crystal	space group	method	density [g/cm³]	energy above competing phases [meV/atom]	cohesive energy [eV/atom]	states at Fermi level [per eV per atom]
Sr2Mg10Cd2Sn7	I4mm	DFT-r2SCAN	4.30	38	2.49	0.06
SrNiC	C2/m	DFT-r2SCAN	4.86	27	4.82	0.28